Simulation summary

bare W(110), trichloro(cyclopentadienyl)hafnium adsorbed on a full inhibitor layer of butanethiol (bound by BuSH → C4H9* + S* + ½ H2; 2.7 per nm²), less one molecule per cell,, 1.48 nm² cell / optB88-vdW//r2SCAN+rVV10 (remark: not checked against measurements) / E$_{ads}$ of the molecule (negative = bound) -1.65 eV
4-formula-unit SrTiO$_{3}$ perovskite supercell with 1 La substituted for Sr and 1 Al for Ti, lowest arrangement found, (111) film at 0% biaxial strain, space group P1, pseudocubic axes a ≤ b ≤ c, single domain at 0 K and fixed strain / PBEsol (remark: the same calculation in r2SCAN+rVV10 missed its lab check; functionals disagree on how polar it is; for one orientation of the dopants; seems to include a switch that may be irreversible; the cell is polar, so this may be a frozen ferroelectric's response; omits the quantum motion that keeps real SrTiO3 non-polar) / large-signal out-of-plane permittivity over ±1 MV/cm 125 / induced OOP polarization at 1 MV/cm (dielectrically stiffer sense) 6.95 μC/cm² / dielectric energy storage density under 1 MV/cm perpendicular to the film for the stiffer field sign 3.25 J/cm³